Relaxed structures from a DFT study of S on O's site near the interface of amorphous HfO2 on monolayer WS2

They can include metastable forms and reference structures, such as a clean host or a free molecule. Learned potentials proposed many of the starting structures, and made any amorphous part.

A periodic cell (H8Hf46O95S33W16, charge +1, net moment 1 μB), relaxed in HSE06+D3(BJ):
198
Lattice="12.6808 0 0 0 10.9819 0 0 0 19.6542" pbc="T T T"
S 1.17 1.397 1.435
S 4.341 1.408 1.426
S 7.5 1.415 1.422
S 10.681 1.416 1.436
S 5.923 4.15 1.445
S 12.262 4.155 1.426
S 1.187 6.91 1.431
S 10.673 6.892 1.425
S 2.769 9.646 1.435
S 12.271 9.644 1.415
S 9.103 4.144 1.457
S 2.759 4.157 1.458
S 4.327 6.904 1.47
S 7.508 6.891 1.452
S 5.921 9.635 1.465
S 9.088 9.649 1.454
W 2.772 0.49 2.986
W 5.926 0.491 2.985
W 9.082 0.498 2.969
W 12.244 0.478 2.975
W 1.165 3.241 2.971
W 4.348 3.224 2.994
W 7.508 3.236 2.989
W 10.686 3.232 3.002
W 2.751 5.989 3.007
W 5.922 5.979 3.002
W 9.097 5.979 2.994
W 12.275 6.002 2.967
W 1.175 8.736 2.981
W 4.338 8.731 3.01
W 7.501 8.719 3
W 10.693 8.722 2.969
S 1.149 1.383 4.483
S 4.359 1.396 4.535
S 7.506 1.404 4.538
S 10.642 1.375 4.516
S 2.76 4.138 4.545
S 5.928 4.148 4.545
S 12.271 4.199 4.513
S 1.167 6.913 4.54
S 7.511 6.893 4.55
S 10.686 6.902 4.526
S 2.751 9.649 4.548
S 9.1 9.635 4.509
S 12.264 9.631 4.52
S 9.095 4.148 4.55
S 4.342 6.899 4.558
S 5.928 9.648 4.557
O 11.919 2.466 6.631
H 9.265 10.18 6.682
Hf 1.13 2.798 6.839
O 2.668 1.646 6.913
H 11.353 7.156 7.113
H 9.179 3.336 7.266
H 6.386 5.392 7.447
O 12.125 10.629 7.422
O 9.394 10.787 7.416
O 12.232 7.267 7.484
O 1.677 4.54 7.602
O 6.801 6.255 7.587
O 3.651 6.509 7.637
Hf 10.937 1.149 7.716
O 5.438 3.817 7.814
O 4.403 9.682 7.876
O 9.069 2.771 8.043
O 2.01 9.683 8.074
O 5.284 0.997 8.242
Hf 3.286 0.398 8.3
Hf 3.717 4.627 8.375
O 11.196 4.746 8.508
O 7.679 8.918 8.509
Hf 0.071 9.101 8.476
Hf 6.705 2.552 8.707
Hf 0.235 5.606 8.737
Hf 3.351 8.077 8.715
Hf 6.089 10.117 8.87
S 0.576 1.936 9.162
O 1.388 7.388 9.156
O 7.577 0.604 9.282
Hf 7.291 6.974 9.304
O 10.79 8.789 9.437
O 9.22 6.355 9.455
Hf 9.191 10.018 9.473
O 10.519 0.66 9.595
O 7.534 4.37 9.618
O 5.376 7.995 9.62
O 3.308 3.148 9.677
Hf 9.664 4.334 9.754
O 0.871 4.207 10.23
O 3.66 5.621 10.167
O 3.061 0.192 10.301
O 0.534 9.669 10.379
O 6.029 2.496 10.543
O 12.226 6.482 10.489
O 11.174 3.211 10.792
O 5.784 10.563 10.766
O 3.135 8.263 10.856
O 8.524 8.502 10.891
O 8.62 2.615 11.048
Hf 10.276 7.322 10.989
O 6.578 6.199 11.134
Hf 1.192 0.472 11.303
Hf 0.959 7.844 11.272
Hf 10.362 1.548 11.426
Hf 2.807 3.978 11.392
Hf 4.679 6.853 11.421
O 8.909 10.885 11.384
Hf 7.147 1.024 11.466
O 10.281 5.344 11.501
Hf 6.848 4.133 11.608
Hf 12.214 4.711 11.833
Hf 4.063 10.136 11.825
O 1.522 5.614 12.04
O 1.822 2.249 12.17
O 11.71 8.215 12.173
O 12.088 0.716 12.296
O 4.894 4.396 12.257
O 5.268 8.583 12.502
O 2.117 10.273 12.56
Hf 8.332 9.288 12.813
O 9.333 7.393 13.049
O 4.579 0.552 13.053
O 6.881 2.413 13.057
O 8.197 4.66 13.085
O 1.559 7.927 13.134
O 7.163 10.851 13.208
O 3.815 6.58 13.292
O 9.843 1.672 13.383
O 12.361 3.564 13.482
O 10.021 9.815 13.579
O 2.789 4.057 13.665
O 12.218 6.126 13.722
Hf 1.833 6.096 14.082
Hf 11.098 7.946 14.117
Hf 11.235 0.353 14.233
Hf 1.391 2.596 14.223
Hf 8.572 3.013 14.337
O 6.063 6 14.262
Hf 8.105 6.282 14.444
Hf 5.12 7.833 14.394
O 7.263 8.325 14.444
Hf 5.912 0.886 14.457
Hf 4.648 4.527 14.45
Hf 1.653 9.462 14.482
O 12.297 9.585 14.617
O 1.76 0.541 14.75
O 3.594 9.09 14.923
O 4.815 2.531 15.121
O 10.052 6.185 15.196
Hf 11.607 4.776 15.277
O 12.495 1.751 15.427
O 0.985 4.559 15.399
O 10.223 3.271 15.523
O 1.379 7.541 15.466
O 7.547 1.784 15.558
O 7.868 4.534 15.555
O 3.422 5.756 15.571
O 5.763 10.263 15.66
O 10.226 0.538 15.888
O 10.003 8.712 15.938
O 2.32 2.599 16.167
O 5.293 7.804 16.431
O 12.03 6.515 16.526
O 7.895 6.936 16.52
O 5.333 4.502 16.634
Hf 7.128 8.904 16.639
O 1.684 9.671 16.73
Hf 1.339 0.724 16.797
Hf 3.938 9.501 16.918
Hf 11.272 2.08 17.109
Hf 4.295 2.482 17.106
O 11.878 4.065 17.239
Hf 10.212 7.112 17.17
O 8.127 10.528 17.214
O 3.398 0.536 17.337
Hf 0.868 7.717 17.337
Hf 1.283 3.987 17.361
Hf 7.238 5.072 17.364
Hf 10.303 10.18 17.42
O 12.11 0.132 17.498
Hf 7.79 1.561 17.527
Hf 3.847 5.977 17.51
O 5.845 1.557 17.925
O 1.68 5.915 17.945
O 3.108 7.906 17.87
O 11.645 8.456 18.01
O 0.615 2.215 18.081
O 3.311 3.989 18.104
O 9.774 1.285 18.245
O 7.847 3.437 18.181
O 5.702 9.504 18.169
O 9.206 5.649 18.268
O 8.989 8.505 18.292
H 5.874 10.406 18.473
H 9.578 4.851 18.648
O 5.717 6.082 18.564
H 5.896 6.88 19.065
H 8.851 8.373 19.23

A periodic cell (H8Hf46O95S33W16), relaxed in HSE06+D3(BJ):
198
Lattice="12.6808 0 0 0 10.9819 0 0 0 19.6542" pbc="T T T"
S 1.406 1.439 1.498
S 4.56 1.446 1.517
S 7.719 1.442 1.496
S 10.912 1.445 1.502
S 2.986 4.182 1.53
S 6.141 4.183 1.514
S 9.328 4.168 1.504
S 12.503 4.172 1.491
S 1.412 6.923 1.486
S 4.555 6.947 1.539
S 7.722 6.926 1.497
S 10.907 6.913 1.468
S 3.003 9.688 1.497
S 6.146 9.686 1.528
S 9.322 9.693 1.497
S 12.512 9.68 1.456
W 9.315 0.531 3.038
W 12.496 0.511 3.033
W 7.734 3.27 3.049
W 9.319 6.012 3.032
W 12.499 6.014 3.026
W 1.406 8.758 3.022
W 7.734 8.756 3.047
W 10.929 8.754 3.004
W 2.978 0.526 3.062
W 6.147 0.53 3.068
W 1.396 3.264 3.063
W 4.568 3.269 3.074
W 10.916 3.27 3.056
W 2.98 6.016 3.069
W 6.15 6.017 3.063
W 4.567 8.77 3.075
S 1.372 1.421 4.593
S 4.56 1.437 4.623
S 7.738 1.445 4.605
S 10.896 1.42 4.587
S 2.982 4.186 4.622
S 6.161 4.188 4.612
S 9.324 4.19 4.598
S 12.493 4.207 4.592
S 1.388 6.939 4.593
S 4.569 6.933 4.62
S 7.747 6.931 4.598
S 10.905 6.931 4.559
S 2.965 9.673 4.606
S 6.164 9.677 4.622
S 9.345 9.656 4.552
S 12.507 9.652 4.554
H 9.175 10.233 6.685
H 11.292 7.587 6.927
O 12.069 2.62 7.066
O 2.481 2.011 7.209
H 9.013 3.379 7.166
O 11.746 10.449 7.15
O 12.128 7.584 7.397
O 9.156 10.895 7.381
H 6.303 5.435 7.461
Hf 10.892 1.132 7.626
O 1.589 4.872 7.555
O 6.722 6.298 7.589
O 3.653 6.631 7.67
O 5.317 3.885 7.837
O 4.291 9.796 7.844
O 8.92 2.856 7.973
O 1.913 9.76 7.981
Hf 1.016 3.004 8.097
Hf 3.117 0.521 8.326
O 5.142 1.094 8.269
Hf 3.607 4.755 8.313
O 10.963 5.001 8.3
Hf 0.035 5.87 8.546
O 7.55 8.982 8.476
Hf 12.664 9.335 8.502
Hf 6.596 2.599 8.698
Hf 3.233 8.221 8.666
Hf 5.974 10.21 8.837
O 1.275 7.511 9.087
S 0.372 0.968 9.206
O 7.448 0.676 9.279
Hf 7.186 7.065 9.293
O 9.084 6.424 9.442
Hf 9.07 10.069 9.421
O 10.296 0.742 9.494
O 10.691 8.874 9.489
O 2.873 3.212 9.557
O 7.459 4.367 9.616
Hf 9.58 4.401 9.582
O 5.282 8.08 9.604
O 0.487 4.253 9.797
O 3.705 5.514 10.202
O 3.031 0.205 10.342
O 12.141 6.515 10.431
O 0.495 9.598 10.525
O 5.915 2.53 10.55
O 11.032 3.174 10.595
O 3.05 8.258 10.79
O 5.742 10.555 10.763
O 8.396 8.512 10.869
Hf 10.177 7.343 10.966
O 8.492 2.604 11.1
O 6.474 6.204 11.114
Hf 0.879 7.81 11.227
Hf 4.605 6.953 11.34
Hf 1.136 0.431 11.442
Hf 10.249 1.551 11.373
O 10.234 5.327 11.387
O 8.813 10.895 11.359
Hf 7.047 1.049 11.474
Hf 2.919 3.961 11.462
Hf 6.822 4.138 11.6
Hf 12.156 4.624 11.583
Hf 4.035 10.173 11.842
O 1.479 5.41 11.941
O 1.769 2.27 12.139
O 11.618 8.171 12.172
O 11.994 0.729 12.307
O 4.846 4.22 12.312
O 5.192 8.589 12.526
O 2.141 10.193 12.613
Hf 8.228 9.274 12.786
O 4.562 0.617 13.021
O 9.236 7.376 13.018
O 6.815 2.418 13.092
O 8.168 4.66 13.078
O 1.504 7.856 13.089
O 3.742 6.521 13.173
O 7.1 10.847 13.219
O 9.769 1.664 13.36
O 12.291 3.588 13.364
O 9.924 9.795 13.554
O 2.736 4.022 13.694
O 12.199 6.15 13.74
Hf 1.748 6.041 14.023
Hf 11.021 7.914 14.088
Hf 11.128 0.323 14.213
Hf 1.275 2.598 14.19
O 5.996 5.937 14.227
Hf 8.508 3.002 14.323
Hf 8.03 6.27 14.434
Hf 5.001 7.733 14.376
O 7.155 8.294 14.427
Hf 5.872 0.878 14.481
Hf 4.605 4.457 14.466
Hf 1.584 9.397 14.469
O 12.222 9.549 14.582
O 1.639 0.511 14.708
O 3.538 9.065 14.916
O 4.74 2.482 15.154
Hf 11.54 4.772 15.218
O 9.982 6.178 15.167
O 12.395 1.761 15.386
O 0.912 4.523 15.364
O 1.341 7.49 15.439
O 10.157 3.27 15.494
O 7.792 4.521 15.548
O 3.405 5.801 15.504
O 7.488 1.774 15.575
O 5.687 10.283 15.706
O 10.131 0.53 15.876
O 9.907 8.704 15.936
O 2.226 2.564 16.142
O 5.228 7.78 16.403
O 11.959 6.5 16.5
O 7.826 6.919 16.513
O 5.259 4.484 16.62
Hf 7.052 8.881 16.621
O 1.616 9.642 16.697
Hf 1.252 0.699 16.754
Hf 3.878 9.479 16.908
Hf 11.19 2.071 17.082
Hf 4.206 2.434 17.123
O 11.804 4.055 17.2
Hf 10.147 7.103 17.157
O 8.046 10.502 17.229
O 3.311 0.509 17.333
Hf 1.196 3.953 17.338
Hf 0.802 7.69 17.305
O 12.037 0.109 17.439
Hf 7.176 5.053 17.362
Hf 10.224 10.165 17.418
Hf 7.719 1.538 17.544
Hf 3.776 5.953 17.476
O 3.042 7.878 17.848
O 5.774 1.561 17.947
O 1.612 5.887 17.897
O 11.586 8.443 17.982
O 0.522 2.185 18.052
O 3.224 3.966 18.073
O 9.715 1.26 18.244
O 7.8 3.42 18.172
O 5.633 9.408 18.186
O 9.137 5.644 18.261
O 8.943 8.489 18.311
O 5.636 6.049 18.548
H 5.83 10.266 18.578
H 9.507 4.865 18.682
H 5.789 6.826 19.09
H 8.809 8.322 19.244

A periodic cell (H8Hf46O96S32W16), relaxed in r2SCAN+rVV10:
198
Lattice="12.6808 0 0 0 10.9819 0 0 0 19.6542" pbc="T T T"
S 1.109 1.159 1.531
S 4.257 1.155 1.491
S 7.441 1.158 1.453
S 10.642 1.156 1.503
S 2.68 3.905 1.516
S 5.853 3.91 1.462
S 9.056 3.911 1.477
S 12.223 3.91 1.487
S 7.459 6.65 1.493
S 1.117 6.669 1.51
S 4.253 6.657 1.512
S 10.637 6.657 1.486
S 2.691 9.409 1.52
S 5.849 9.38 1.504
S 9.038 9.39 1.522
S 12.226 9.407 1.508
W 5.86 0.242 3.04
W 9.018 0.251 3.032
W 7.449 2.994 3.016
W 5.865 5.733 3.043
W 9.044 5.742 3.046
W 2.698 0.247 3.094
W 12.203 0.234 3.087
W 1.105 3.002 3.083
W 4.287 2.99 3.053
W 10.632 3.003 3.052
W 2.692 5.738 3.077
W 12.214 5.743 3.057
W 1.115 8.486 3.088
W 4.276 8.483 3.079
W 7.434 8.469 3.059
W 10.643 8.474 3.058
S 1.092 1.168 4.648
S 4.305 1.164 4.624
S 7.437 1.168 4.591
S 10.576 1.157 4.593
S 2.717 3.908 4.638
S 5.885 3.907 4.591
S 9.03 3.91 4.595
S 12.197 3.934 4.621
S 1.112 6.644 4.643
S 4.29 6.643 4.634
S 7.449 6.64 4.619
S 10.621 6.648 4.622
S 5.868 9.404 4.633
S 9.028 9.381 4.573
S 12.203 9.386 4.647
S 2.704 9.392 4.656
H 8.808 9.727 6.799
H 8.481 3.275 6.909
O 11.54 2.568 6.989
O 2.743 1.852 7.276
H 11.415 7.219 7.34
O 9.164 10.474 7.287
O 11.895 0.015 7.432
Hf 10.267 1.208 7.416
Hf 0.635 1.792 7.531
O 8.419 2.523 7.519
O 5.253 3.538 7.546
O 12.345 7.437 7.495
O 1.155 3.837 7.603
O 1.596 10.403 7.571
H 5.68 5.509 7.716
Hf 3.255 3.769 7.941
O 2.845 5.775 7.868
O 5.289 0.666 7.986
O 5.723 6.4 8.106
O 4.184 9.268 8.137
Hf 3.273 0.153 8.26
Hf 6.469 2.279 8.432
Hf 0.053 9.34 8.387
O 11.34 4.989 8.531
O 7.634 8.8 8.489
Hf 0.559 5.622 8.597
Hf 3.648 7.338 8.928
Hf 6.005 9.869 8.951
O 1.621 7.694 9.053
O 7.507 0.5 9.224
O 10.253 0.921 9.35
O 0.672 1.535 9.421
O 9.346 6.612 9.362
Hf 7.305 6.859 9.428
O 10.841 9.026 9.376
Hf 9.111 10.06 9.43
O 7.67 4.736 9.519
Hf 9.838 4.62 9.742
O 3.411 3.229 9.766
O 5.576 8.037 9.94
O 3.111 0.242 10.218
O 1.083 4.522 10.222
O 0.616 9.831 10.247
O 6.131 2.607 10.347
O 3.806 5.88 10.375
O 12.406 6.743 10.411
O 11.317 3.399 10.734
O 5.752 10.686 10.754
O 8.697 2.821 10.908
Hf 10.447 7.549 10.922
O 8.578 8.627 10.885
O 3.271 8.305 10.967
Hf 1.21 0.752 11.152
Hf 10.43 1.73 11.248
Hf 1.125 8.096 11.201
O 8.97 0.047 11.325
Hf 7.19 1.11 11.347
O 6.831 6.311 11.334
Hf 2.887 4.231 11.395
O 10.417 5.572 11.438
Hf 6.99 4.212 11.5
Hf 12.383 4.934 11.748
Hf 4.899 6.905 11.706
Hf 4.037 10.195 11.802
O 1.883 2.445 12.14
O 1.626 5.799 12.133
O 11.796 8.461 12.142
O 12.104 0.861 12.168
O 5.058 4.633 12.292
O 2.088 10.386 12.466
O 5.374 8.772 12.585
Hf 8.405 9.442 12.799
O 6.946 2.524 12.922
O 8.301 4.779 13.027
O 9.44 7.555 13.026
O 7.186 0.006 13.125
O 4.54 0.632 13.072
O 1.581 8.087 13.144
O 9.911 1.871 13.237
O 12.45 3.761 13.424
O 3.883 6.781 13.492
O 10.079 10.016 13.55
O 2.914 4.222 13.654
O 12.265 6.321 13.711
Hf 11.294 0.57 14.128
Hf 1.899 6.288 14.123
Hf 11.197 8.133 14.075
Hf 1.484 2.781 14.173
O 6.138 6.261 14.248
Hf 8.638 3.143 14.258
Hf 5.932 1.007 14.378
Hf 8.193 6.43 14.384
Hf 1.702 9.653 14.424
Hf 4.739 4.746 14.488
Hf 5.248 8.14 14.492
O 7.413 8.51 14.484
O 12.358 9.81 14.597
O 1.866 0.727 14.709
O 3.613 9.249 14.981
O 4.92 2.706 15.088
Hf 11.666 4.928 15.217
O 10.108 6.32 15.189
O 12.573 1.927 15.368
O 1.042 4.723 15.371
O 7.601 1.912 15.466
O 10.273 3.416 15.463
O 7.895 4.675 15.49
O 1.416 7.742 15.483
O 5.829 10.32 15.551
O 3.421 5.832 15.677
O 10.292 0.721 15.811
O 10.09 8.866 15.889
O 2.416 2.784 16.139
O 12.095 6.662 16.531
O 7.984 7.08 16.506
O 5.362 7.948 16.529
O 5.411 4.669 16.634
Hf 7.228 9.053 16.669
Hf 1.414 0.899 16.754
O 1.737 9.854 16.771
Hf 3.969 9.665 16.96
Hf 11.342 2.246 17.054
Hf 4.373 2.657 17.069
Hf 10.272 7.258 17.134
O 8.213 10.706 17.141
O 11.94 4.22 17.195
O 3.477 0.714 17.317
Hf 1.361 4.162 17.329
Hf 7.318 5.231 17.324
Hf 0.917 7.889 17.349
Hf 10.385 10.343 17.332
O 12.176 0.307 17.448
Hf 7.878 1.734 17.43
Hf 3.91 6.136 17.565
O 5.936 1.694 17.864
O 3.157 8.075 17.927
O 1.727 6.076 17.977
O 11.687 8.633 17.995
O 0.698 2.384 18.051
O 7.92 3.591 18.142
O 3.391 4.137 18.133
O 5.774 9.792 18.145
O 9.843 1.467 18.197
O 9.019 8.676 18.234
O 9.287 5.794 18.262
H 5.921 10.735 18.356
H 9.67 4.984 18.617
O 5.815 6.202 18.593
H 6.011 7.006 19.086
H 8.921 8.637 19.193

A periodic cell (H16Hf92O191S65W32, charge +4), relaxed in HSE06+D3(BJ):
396
Lattice="12.6809 10.9819 0 -12.6808 10.9819 0 0 0 19.6542" pbc="T T T"
S 1.175 1.349 1.503
S -3.571 4.101 1.51
S -0.409 4.109 1.498
S 2.768 4.106 1.522
S -5.161 6.858 1.497
S -1.987 6.859 1.483
S 1.193 6.869 1.486
S 4.333 6.867 1.522
S 7.513 6.851 1.503
S -9.905 9.605 1.497
S -6.745 9.604 1.52
S -3.573 9.631 1.53
S -0.391 9.629 1.49
S 2.774 9.624 1.505
S 5.92 9.611 1.524
S 9.094 9.613 1.515
S -8.328 12.343 1.502
S -5.153 12.35 1.51
S -1.976 12.361 1.548
S 1.18 12.354 1.528
S 4.335 12.355 1.517
S 7.502 12.35 1.499
S 10.68 12.352 1.514
S -6.747 15.083 1.509
S -3.561 15.08 1.526
S -0.397 15.084 1.524
S 2.754 15.087 1.534
S 5.923 15.09 1.505
S -1.989 17.82 1.495
S 1.184 17.833 1.502
S 4.336 17.844 1.522
S -0.403 20.582 1.478
W -0.43 0.432 3.046
W 1.175 3.189 3.038
W -3.575 5.943 3.042
W -0.392 5.964 3.032
W -1.969 8.688 3.033
W 1.187 8.694 3.042
W -1.983 19.658 3.03
W 1.182 19.668 3.041
W -1.996 3.193 3.066
W -6.745 5.943 3.052
W 5.927 5.938 3.056
W 2.755 5.95 3.061
W -8.329 8.689 3.064
W -5.165 8.68 3.054
W 4.344 8.695 3.068
W 7.5 8.68 3.052
W -9.905 11.427 3.056
W -6.741 11.43 3.062
W -3.579 11.446 3.076
W -0.392 11.429 3.08
W 2.76 11.44 3.078
W 5.923 11.437 3.066
W 9.084 11.438 3.052
W -8.323 14.16 3.064
W -5.161 14.177 3.061
W -1.98 14.191 3.092
W 1.18 14.176 3.091
W 4.348 14.18 3.072
W 7.512 14.181 3.05
W -3.583 16.923 3.053
W -0.399 16.924 3.058
W 2.764 16.924 3.068
S 1.149 1.329 4.567
S -3.586 4.12 4.605
S 2.773 4.107 4.607
S -0.407 4.152 4.578
S -5.156 6.855 4.598
S -1.992 6.862 4.577
S 1.181 6.874 4.599
S 4.349 6.859 4.609
S 7.512 6.857 4.602
S -9.918 9.594 4.604
S -6.737 9.597 4.617
S -3.566 9.577 4.574
S -0.391 9.581 4.59
S 2.758 9.601 4.616
S 5.933 9.603 4.621
S 9.1 9.578 4.564
S -8.32 12.332 4.61
S -1.994 12.347 4.632
S 1.177 12.341 4.636
S 10.657 12.329 4.602
S -5.17 12.353 4.622
S 4.349 12.352 4.626
S 7.505 12.356 4.61
S -6.743 15.095 4.609
S -3.584 15.106 4.621
S -0.396 15.118 4.633
S 2.776 15.103 4.631
S 5.939 15.103 4.607
S -1.999 17.84 4.589
S 1.186 17.847 4.607
S 4.359 17.839 4.61
S -0.408 20.56 4.579
Hf 1.075 3.061 6.693
H -3.627 10.061 6.707
H 9.003 10.115 6.679
H -1.418 7.42 6.925
H -1.385 18.39 6.912
O -0.722 2.607 7.086
O -10.187 12.821 7.113
H -3.699 14.365 7.129
H -3.674 3.472 7.215
O -0.796 10.663 7.262
O 12.008 10.834 7.343
O 2.495 13.108 7.267
O -0.53 18.518 7.334
O -0.569 7.486 7.372
O -3.532 10.738 7.382
O 9.223 10.753 7.364
O -0.658 13.56 7.366
H 6.288 16.417 7.426
Hf -1.983 12.174 7.546
H -6.355 16.436 7.451
O 1.587 4.801 7.56
O -5.916 6.269 7.557
O 6.699 6.329 7.599
Hf 10.648 12.207 7.569
O 3.654 6.637 7.739
O 1.577 15.78 7.659
O 3.617 17.573 7.654
O -8.285 9.704 7.76
O 4.31 9.865 7.849
O 5.343 14.893 7.848
O -10.726 9.819 7.935
O -3.76 13.776 7.895
O -7.437 14.838 7.909
O 1.908 9.836 7.98
O 8.943 13.835 7.957
O -7.418 12.015 8.146
Hf -9.379 11.395 8.187
O 5.189 12.132 8.309
Hf 3.583 15.685 8.324
Hf -0.025 20.294 8.346
Hf 3.62 4.824 8.376
O -1.614 4.925 8.44
Hf -0.024 9.314 8.408
Hf 3.1 11.587 8.352
Hf 1 13.879 8.363
O -1.665 16.044 8.355
O -5.035 8.896 8.53
O 7.572 9.027 8.523
Hf 0.056 5.875 8.579
Hf -9.417 8.197 8.618
Hf 3.237 8.323 8.648
Hf 0.113 16.854 8.609
Hf -6.03 13.572 8.678
Hf 6.602 13.617 8.701
Hf -6.604 10.124 8.792
Hf 5.983 10.265 8.882
O 1.271 7.554 9.041
O 1.273 18.597 9.083
Hf -5.448 6.939 9.295
Hf 7.213 7.093 9.289
O -5.168 11.624 9.265
O 7.527 11.683 9.272
O 1.086 12.137 9.323
S 1.2 2.842 9.423
O -1.924 8.816 9.448
Hf -3.526 10.029 9.438
O -1.935 19.868 9.4
O -3.503 6.415 9.469
Hf 9.117 10.077 9.451
O -2.207 11.696 9.451
O 10.482 11.776 9.47
O -3.579 17.449 9.467
O 2.753 3.107 9.649
O -7.348 8.058 9.555
O 5.294 8.13 9.591
O 2.966 14.201 9.64
O -5.172 15.346 9.559
Hf -3.04 15.423 9.616
O 7.497 15.467 9.635
Hf -3.06 4.401 9.741
O 0.531 15.275 9.902
O 0.657 4.197 9.972
O -9.718 11.319 10.172
O 3.717 16.549 10.203
O 3.764 5.365 10.299
O 3.194 11.157 10.347
O 0.444 20.914 10.252
O 0.451 9.742 10.354
O -0.386 6.466 10.502
O -6.741 13.509 10.51
O -0.433 17.6 10.512
O 5.998 13.558 10.57
O -1.594 14.203 10.614
O -1.489 3.236 10.733
O 3.04 8.248 10.728
O -9.605 8.396 10.725
O -6.993 10.608 10.668
O 5.817 10.598 10.821
O -4.179 8.527 10.904
O 8.483 8.575 10.882
Hf -2.443 7.36 10.993
O -4.152 13.599 11.026
O 8.613 13.689 11.021
Hf -2.433 18.358 10.965
O 6.472 6.198 11.073
O -6.196 6.254 11.162
Hf 0.887 7.999 11.197
Hf 1.195 11.531 11.213
Hf 0.843 19.108 11.181
Hf -8.068 7.018 11.306
Hf 4.626 7.017 11.298
O -3.792 10.918 11.333
Hf -11.533 11.576 11.295
Hf -2.365 12.558 11.335
O 8.908 10.963 11.35
Hf -5.579 12.018 11.42
Hf 10.321 12.582 11.39
O -2.398 16.363 11.375
O -2.405 5.372 11.478
Hf 7.131 12.071 11.465
Hf 3.006 14.965 11.521
Hf -5.785 15.109 11.579
Hf 6.856 15.177 11.642
Hf -0.457 15.688 11.676
Hf 3.083 3.973 11.769
Hf -8.654 10.242 11.769
Hf -0.497 4.709 11.886
Hf 4.07 10.241 11.915
O 1.55 16.333 12.015
O 1.546 5.275 12.098
O -1.001 8.242 12.149
O 1.845 13.276 12.136
O -1.024 19.363 12.133
O 1.894 2.307 12.215
O -0.618 11.763 12.196
O -0.615 0.798 12.26
O 4.93 15.225 12.356
O 5.195 8.589 12.51
O -7.532 8.684 12.487
O 2.083 10.2 12.48
O -10.657 10.296 12.455
O -7.685 15.119 12.457
Hf -4.36 9.305 12.803
Hf 8.295 9.314 12.809
O 1.549 7.838 13.043
O -8.142 11.633 12.99
O -5.77 13.365 13.042
O -4.461 15.651 13.048
O -3.352 18.4 13.007
O 1.547 18.895 12.998
O -4.461 4.701 13.101
O 3.789 6.477 13.104
O -3.358 7.409 13.05
O -5.594 10.821 13.128
O 4.57 11.661 13.084
O 6.926 13.427 13.076
O 7.145 10.882 13.199
O 3.793 17.555 13.151
O -2.843 12.68 13.311
O 9.831 12.709 13.352
O -0.353 14.569 13.383
O -0.358 3.528 13.499
O -2.671 9.838 13.553
O 9.97 9.859 13.584
O -0.48 17.155 13.62
O -0.49 6.094 13.668
O 2.843 15.007 13.731
O 2.879 4.004 13.84
Hf 1.833 17.068 13.987
Hf 1.854 6.08 14.066
Hf -1.598 7.962 14.11
Hf -1.589 18.946 14.095
O -6.629 5.998 14.238
O 6.067 5.966 14.226
Hf -1.446 11.373 14.154
Hf 11.185 11.365 14.217
Hf 1.368 13.595 14.168
Hf 1.367 2.58 14.283
Hf -7.624 7.797 14.341
Hf -4.111 13.99 14.31
Hf 5.038 7.718 14.367
O -5.47 8.336 14.403
O 7.207 8.317 14.395
Hf 1.638 9.449 14.4
Hf -6.77 11.875 14.426
Hf 8.571 14.034 14.365
Hf -4.584 17.276 14.415
Hf 1.631 20.432 14.417
Hf -4.593 6.315 14.46
O -0.386 9.603 14.537
Hf 5.944 11.903 14.492
Hf 4.683 15.482 14.514
Hf 4.753 4.466 14.588
O -0.399 20.6 14.568
O -10.929 11.522 14.721
O 1.732 11.52 14.676
O -9.108 9.117 14.866
O 3.59 9.088 14.851
O -2.654 17.159 15.143
O -2.636 6.19 15.197
O -7.854 13.45 15.22
O 4.844 13.507 15.191
Hf -1.08 15.772 15.161
Hf -1.083 4.787 15.291
O 0.975 15.562 15.318
O -0.197 1.737 15.447
O 0.993 4.562 15.4
O 1.348 7.538 15.395
O -0.2 12.763 15.362
O 1.378 18.536 15.358
O -2.458 3.279 15.546
O 3.534 5.92 15.495
O -5.142 12.753 15.535
O -2.466 14.268 15.466
O -4.865 15.513 15.52
O 3.456 16.831 15.5
O -4.841 4.567 15.57
O -6.947 10.31 15.649
O 7.558 12.79 15.589
O 5.741 10.323 15.693
O -2.453 11.538 15.819
O -2.64 8.709 15.9
O 9.992 8.715 15.907
O 10.215 11.533 15.885
O 2.298 13.58 16.125
O 2.288 2.571 16.196
O -7.427 7.83 16.373
O 5.288 7.827 16.383
O -0.666 17.555 16.378
O -0.645 6.51 16.51
O 7.895 6.944 16.486
O -4.8 6.984 16.526
Hf -5.608 8.929 16.603
Hf 7.102 8.912 16.609
O 1.689 9.675 16.649
O -7.356 15.502 16.65
O 5.315 15.526 16.642
O -11.024 9.661 16.662
Hf 1.32 11.713 16.73
Hf -11.384 11.684 16.796
Hf -8.774 9.495 16.88
Hf 3.933 9.524 16.864
Hf -1.421 13.09 17.048
Hf -1.427 2.08 17.134
Hf 4.261 13.444 17.142
O -0.821 15.09 17.149
Hf -2.471 18.088 17.127
O -0.802 4.066 17.249
Hf -2.449 7.137 17.173
O -4.557 10.517 17.157
O 8.11 10.531 17.201
Hf -8.412 13.387 17.178
Hf 0.882 7.736 17.293
O 3.371 11.523 17.321
Hf 1.254 14.977 17.296
Hf 0.846 18.702 17.252
Hf 1.274 3.975 17.382
Hf -5.451 5.107 17.389
Hf -2.367 10.205 17.366
Hf 10.276 10.171 17.407
O -0.567 11.126 17.421
O -9.325 11.496 17.375
Hf -5.426 16.064 17.358
Hf 3.847 6.003 17.502
O 12.086 11.101 17.502
Hf -4.894 12.53 17.51
Hf 3.824 16.973 17.476
Hf 7.767 12.551 17.565
O 3.104 7.925 17.825
O 3.08 18.897 17.829
O 1.7 5.922 17.896
O 1.645 16.911 17.859
O -0.983 8.471 17.969
O -6.83 12.519 17.978
O 5.825 12.561 17.97
O 0.572 13.215 18.015
O -1.038 19.409 17.971
O 0.592 2.199 18.097
O 3.306 3.99 18.088
O -7.012 9.498 18.146
O -4.825 14.413 18.138
O 3.269 14.991 18.068
O 5.684 9.458 18.159
O -2.903 12.259 18.195
O 7.837 14.439 18.18
O -3.477 5.674 18.261
O 9.003 8.505 18.275
O -3.599 8.554 18.309
O 9.757 12.261 18.259
O -3.479 16.639 18.252
O 5.717 6.101 18.548
H 5.866 10.329 18.532
H -6.847 10.392 18.477
O -6.995 6.122 18.55
H -3.108 4.883 18.658
H -3.105 15.856 18.661
H -6.837 6.897 19.093
H 5.898 6.879 19.08
H 8.89 8.362 19.216
H -3.683 8.467 19.259
